Ti3VC2N2 (P4/mmm), Sn substituting for V, 1 in 4 by r²SCAN → energy of substitution 5.47 eV
La2Sc2Bi2P (I4/mmm), Sb substituting for Bi, 1 in 10 by HSE → energy of substitution -0.40 eV
Ca3WN3 (P63/m), O substituting for N, 1 in 12 by HSE → energy of substitution -1.88 eV
rock-salt BaO (Fm-3m), Zr substituting for Ba, 1 in 16 by WC (remark: doubtful: it includes the strain energy of another functional's geometry) → energy of substitution -0.38 eV
tetragonal PdAu2In (I-4m2), Mg replacing In, substitution level 1/8 by GGA-PBEsol → energy of substitution -0.90 eV
tetragonal Mg2Rh5AlB2 (P4/mbm), N replacing B, substitution level 1/8 by r²SCAN → energy of substitution 2.65 eV
monoclinic strontium tellurite (P2_1/c), Bi replacing Te, substitution level 1/8 by r²SCAN+rVV10 (remark: doubtful: it includes the strain energy of another functional's geometry) → energy of substitution 1.90 eV
hexagonal Nb3Se4 (P6_3/m), Te replacing Se (6-fold site), substitution level 1/24 by GGA-PBEsol → energy of substitution 1.32 eV
tetragonal copper aluminate (I4_1/amd), Zn replacing Cu, substitution level 1/4 by GGA-PBEsol → energy of substitution -2.60 eV
monoclinic Cd6S5Se (P2/m), P replacing S (site 3 of 3), substitution level 1/10 by GAM (remark: doubtful: it includes the strain energy of another functional's geometry) → energy of substitution 2.35 eV
hexagonal La5Si3O (P6_3/mcm), Cl replacing O, substitution level 1/4 by BLYP (remark: doubtful: it includes the strain energy of another functional's geometry) → energy of substitution 2.45 eV
tetragonal ordered CaZn2In0.5Ga1.5 (P-4m2), Sn replacing In, substitution level 1/4 by r²SCAN+D3(BJ) (remark: doubtful) → energy of substitution 0.10 eV
monoclinic lanthanum chromate(V) (P2_1/c), Cl replacing O (site 1 of 4), substitution level 1/16 by GGA-PBEsol → energy of substitution 1.89 eV
CaAu2In (P63/mmc), Sn substituting for In, 1 in 8 by r²SCAN+SOC (remark: doubtful) → energy of substitution 0.23 eV
hexagonal Hf4AlC2Sb (P-6m2), As replacing Sb, substitution level 1/4 by MACE-MPA-0 (machine-learned potential) → energy of substitution -0.59 eV
AlB2-type yttrium diboride (P6/mmm), Rh replacing Y, substitution level 1/8 by GGA-PBEsol → energy of substitution 1.27 eV